Computed values

With r2SCAN, we obtain for a Ga atom (bonded to 5 O; to 4 O without the defect; 2.63 Å from the defect) at interstitial H (charge -1; as a hydroxyl; nearest metals Ga at 2.6 Å, Ga at 2.6 Å, Zn at 3.1 Å, Zn at 3.1 Å and Zn at 3.2 Å) in amorphous InGaZnO4 (cooled at 3 K/ps) (remark: such values missed their lab check; a learned potential made the glass; metals trap two of the electrons, and in HSE06 such forms are almost never as stable as charge +1; includes a lasting rearrangement of the glass) a ⁷¹Ga quadrupolar coupling constant C_Q of 22.9 MHz and a quadrupolar asymmetry parameter η_Q of 0.66.

With r2SCAN, we obtain for a Ga atom (bonded to 4 O; 3.53 Å from the defect) at an O vacancy (charge +2; the missing O was bonded to 1 In and 2 Ga; nearest metals Ga at 2.4 Å, In at 2.5 Å, Ga at 2.9 Å, Ga at 2.9 Å and Ga at 3.3 Å) in amorphous 1:4:1 indium-gallium-zinc oxide (remark: such values missed their lab check; a learned potential made the glass) a ⁷¹Ga quadrupolar coupling constant C_Q of 21.2 MHz and a quadrupolar asymmetry parameter η_Q of 0.15.

Calculations on a Ga atom (bonded to 4 O; 4.00 Å from the defect) at an O vacancy holding one H (charge -1; as H on metal; the missing O was bonded to 2 In and 1 Ga; nearest metals In at 1.4 Å, In at 1.8 Å, Ga at 2.3 Å, Zn at 3.4 Å and Zn at 3.4 Å) in amorphous 1:3:2 indium-gallium-zinc oxide with HSE06 on r2SCAN geometries (remark: such values missed their lab check; a learned potential made the glass; metals trap two of the electrons, and in HSE06 such forms are almost never as stable as charge +1) yield a ⁷¹Ga quadrupolar coupling constant C_Q of 16.2 MHz.

With LAK on r2SCAN geometries, we obtain for a Ga atom (bonded to 4 O and 1 H; to 5 O without the defect; 1.94 Å from the defect) at an O vacancy holding one H (charge -1; as H on metal; the missing O was bonded to 3 Ga; nearest metals Ga at 1.9 Å, Ga at 1.9 Å, Ga at 2.3 Å, Zn at 3.2 Å and Ga at 3.3 Å) in amorphous gallium-zinc oxide (2:1 Ga:Zn) (remark: such values missed their lab check; a learned potential made the glass; metals trap two of the electrons, and in HSE06 such forms are almost never as stable as charge +1) a ⁷¹Ga quadrupolar coupling constant C_Q of 27.1 MHz.

Calculations on a Ga atom (bonded to 4 O; 3.86 Å from the defect) at an O vacancy holding one H (charge -1; as H on metal; the missing O was bonded to 2 In, 1 Ga and 1 Zn; nearest metals In at 1.5 Å, In at 1.8 Å, In at 2.6 Å, In at 2.8 Å and Ga at 3.4 Å) in amorphous In-Ga-Zn oxide (In:Ga:Zn = 2:3:1) with r2SCAN (remark: such values missed their lab check; a learned potential made the glass; metals trap two of the electrons, and in HSE06 such forms are almost never as stable as charge +1) yield a ⁷¹Ga quadrupolar coupling constant C_Q of -19.6 MHz and a quadrupolar asymmetry parameter η_Q of 0.20.

With r2SCAN, we obtain for a Ga atom (bonded to 4 O; 3.56 Å from the defect) at interstitial H (charge +1; as a hydroxyl; nearest metals Ga at 2.5 Å, Ga at 2.7 Å, Ga at 2.8 Å, Ga at 2.8 Å and Ga at 2.8 Å) in amorphous-phase Ga2O3 (remark: such values missed their lab check; a learned potential made the glass) a ⁷¹Ga quadrupolar coupling constant C_Q of -11.7 MHz and a quadrupolar asymmetry parameter η_Q of 0.67.

Calculations on a Ga atom (bonded to 5 O at 1.84 to 2.19 Å) in amorphous 1:1:2 indium-gallium-zinc oxide (melt-quench model no. 3, without defects) with r2SCAN with semicore states (remark: such values missed their lab check; a learned potential made the glass) yield a ⁷¹Ga quadrupolar coupling constant C_Q of -22.0 MHz.

Calculations on a Ga atom (bonded to 4 O at 1.83 to 1.86 Å) in amorphous 2:1:1 indium-gallium-zinc oxide (melt-quench model no. 5, without defects) with LAK on r2SCAN geometries (remark: such values missed their lab check; a learned potential made the glass) yield a ⁷¹Ga quadrupolar coupling constant C_Q of 8.1 MHz.

Calculations on a Ga atom (bonded to 4 O; 3.75 Å from the defect) at an O vacancy holding two H (charge +2; as one H on metal and a hydroxyl; the missing O was bonded to 3 Ga; nearest metals Ga at 1.8 Å, Ga at 1.9 Å, Ga at 2.2 Å, Ga at 3.4 Å and Ga at 3.7 Å) in amorphous Ga-Zn oxide (Ga:Zn = 5:1) with LAK on r2SCAN geometries (remark: such values missed their lab check; a learned potential made the glass) yield a ⁷¹Ga quadrupolar coupling constant C_Q of -18.3 MHz.

With r2SCAN, we obtain for a Ga atom (bonded to 4 O; 3.74 Å from the defect) at interstitial H (charge -1; as a hydroxyl; nearest metals Zn at 2.3 Å, Ga at 2.5 Å, Ga at 2.5 Å, Zn at 2.6 Å and Zn at 2.8 Å) in amorphous In-Ga-Zn oxide (In:Ga:Zn = 2:1:2) (remark: such values missed their lab check; a learned potential made the glass; metals trap two of the electrons, and in HSE06 such forms are almost never as stable as charge +1) a ⁷¹Ga quadrupolar coupling constant C_Q of 19.1 MHz and a quadrupolar asymmetry parameter η_Q of 0.73.

Calculations on a Ga atom (bonded to 5 O; 2.43 Å from the defect) at interstitial H (charge -1; as a hydroxyl; nearest metals Ga at 2.4 Å, Zn at 2.5 Å, Zn at 2.5 Å, Zn at 2.6 Å and Zn at 3.0 Å) in amorphous gallium-zinc oxide (1:2 Ga:Zn) with r2SCAN (remark: such values missed their lab check; a learned potential made the glass; it may ionize in a larger cell; metals trap two of the electrons, and in HSE06 such forms are almost never as stable as charge +1) yield a ⁷¹Ga quadrupolar coupling constant C_Q of -26.9 MHz and a quadrupolar asymmetry parameter η_Q of 0.29.

Calculations on a Ga atom (bonded to 4 O at 1.81 to 1.88 Å) in amorphous 2:2:1 indium-gallium-zinc oxide (melt-quench model no. 5, without defects) with r2SCAN (remark: such values missed their lab check; a learned potential made the glass) yield a ⁷¹Ga quadrupolar coupling constant C_Q of -16.4 MHz and a quadrupolar asymmetry parameter η_Q of 0.71.

Calculations on a Ga atom (bonded to 4 O; 2.30 Å from the defect) at interstitial H (charge +1; as a hydroxyl; nearest metals Ga at 2.3 Å, In at 2.6 Å, In at 2.8 Å, In at 3.0 Å and In at 3.0 Å) in amorphous In-Ga oxide (In:Ga = 3:1) with r2SCAN (remark: such values missed their lab check; a learned potential made the glass) yield a ⁷¹Ga quadrupolar coupling constant C_Q of 26.1 MHz and a quadrupolar asymmetry parameter η_Q of 0.22.

With HSE06 on r2SCAN geometries, we obtain for a Ga atom (bonded to 5 O; 3.82 Å from the defect) at an O vacancy holding one H (charge +1; as H on metal; the missing O was bonded to 3 In and 1 Zn; nearest metals Zn at 2.0 Å, In at 2.2 Å, In at 2.5 Å, In at 2.5 Å and In at 3.6 Å) in amorphous In-Ga-Zn oxide (In:Ga:Zn = 3:1:2) (remark: such values missed their lab check; a learned potential made the glass) a ⁷¹Ga quadrupolar coupling constant C_Q of -14.2 MHz.

With r2SCAN, we obtain for a Ga atom (bonded to 4 O; 3.04 Å from the defect) at interstitial H (charge -1; as a hydroxyl; nearest metals Zn at 2.5 Å, In at 2.5 Å, Zn at 2.6 Å, Zn at 2.6 Å and In at 2.7 Å) in amorphous 1:1:4 indium-gallium-zinc oxide (remark: such values missed their lab check; a learned potential made the glass; it may ionize in a larger cell; metals trap two of the electrons, and in HSE06 such forms are almost never as stable as charge +1; includes a lasting rearrangement of the glass) a ⁷¹Ga quadrupolar coupling constant C_Q of 13.6 MHz and a quadrupolar asymmetry parameter η_Q of 0.58.

Calculations on a Ga atom (bonded to 5 O; 3.26 Å from the defect) at an O vacancy (charge 0; the missing O was bonded to 2 In and 1 Ga; nearest metals In at 1.8 Å, In at 2.3 Å, Ga at 3.0 Å, Ga at 3.1 Å and Ga at 3.3 Å) in amorphous indium-gallium oxide (1:1 In:Ga) with LAK on r2SCAN geometries (remark: such values missed their lab check; a learned potential made the glass) yield a ⁷¹Ga quadrupolar coupling constant C_Q of 19.1 MHz.

Calculations on a Ga atom (bonded to 4 O at 1.80 to 1.91 Å) in amorphous gallium-zinc oxide (1:1 Ga:Zn) (melt-quench model no. 2, without defects) with r2SCAN (remark: such values missed their lab check; a learned potential made the glass) yield a ⁷¹Ga quadrupolar coupling constant C_Q of -21.2 MHz and a quadrupolar asymmetry parameter η_Q of 0.34.

Calculations on a Ga atom (bonded to 5 O; 2.35 Å from the defect) at interstitial H (charge +1; as a hydroxyl; nearest metals Ga at 2.4 Å, Ga at 2.5 Å, In at 2.7 Å, Ga at 2.8 Å and Ga at 3.0 Å) in amorphous indium-gallium oxide (1:5 In:Ga) with r2SCAN (remark: such values missed their lab check; a learned potential made the glass) yield a ⁷¹Ga quadrupolar coupling constant C_Q of 7.5 MHz and a quadrupolar asymmetry parameter η_Q of 0.64.

With HSE06 on r2SCAN geometries, we obtain for a Ga atom (bonded to 5 O at 1.84 to 2.06 Å) in amorphous 5:1:3 indium-gallium-zinc oxide (melt-quench model no. 4, without defects) (remark: such values missed their lab check; a learned potential made the glass) a ⁷¹Ga quadrupolar coupling constant C_Q of -15.0 MHz.

Calculations on a Ga atom (bonded to 4 O at 1.84 to 1.92 Å) in amorphous In-Ga oxide (In:Ga = 2:1) (defect-free, quenched sample 2) with r2SCAN (remark: such values missed their lab check; a learned potential made the glass) yield a ⁷¹Ga quadrupolar coupling constant C_Q of 13.6 MHz and a quadrupolar asymmetry parameter η_Q of 0.44.

Calculations on a Ga atom (bonded to 4 O at 1.79 to 1.89 Å) in amorphous In-Ga-Zn oxide (In:Ga:Zn = 1:3:6) (defect-free, quenched sample 1) with r2SCAN (remark: such values missed their lab check; a learned potential made the glass) yield a ⁷¹Ga quadrupolar coupling constant C_Q of 16.2 MHz and a quadrupolar asymmetry parameter η_Q of 0.79.